r2SCAN+rVV10 gives R-stacked bilayer MoSe2 sliding from the AbA BcB to the AbA CaC configuration (under a normal load of 8 GPa, stacking sequence read from the bottom, uppercase = anion) (remark: not checked against measurements) a γ_DW (shear, Frenkel-Kontorova) of 1.728 eV/nm, a tensile domain wall energy γ_DW from the Frenkel-Kontorova model of 2.787 eV/nm and a domain wall width w_tensile (FK model) of 3.25 nm.
LDA predicts that R-stacked bilayer WS2 sliding from the AbA BcB to the AbA CaC configuration (under a normal load of 4 GPa, stacking sequence read from the bottom, uppercase = anion) (remark: not checked against measurements) has a γ_DW (shear, Frenkel-Kontorova) of 1.722 eV/nm, a tensile domain wall energy γ_DW from the Frenkel-Kontorova model of 2.727 eV/nm and a domain wall width w_tensile (FK model) of 3.95 nm.
LDA predicts that a parallel bilayer of InSe sliding from AbbA BccB to AbbA CaaC stacking (under a vertical pressure of 8 GPa, sites lettered from the bottom, anions in capitals) (remark: not checked against measurements) has a γ_DW (shear, Frenkel-Kontorova) of 1.464 eV/nm, a tensile domain wall energy γ_DW from the Frenkel-Kontorova model of 2.452 eV/nm and a domain wall width w_tensile (FK model) of 2.32 nm.